DFT results

formula & system & method & remark & thermodynamically stable charge state for all Fermi levels in the GaN gap [e] \\
\hline
an N dangling bond (backed by two Si and one Ga) near the interface of Si3N4 on the polar faces of GaN & 1.4 Å into the amorphous Si3N4 from interface 1, the Ga face, (0001), of GaN against Si3N4 & r²SCAN & one site in one model; shallow levels aren't counted & -1 \\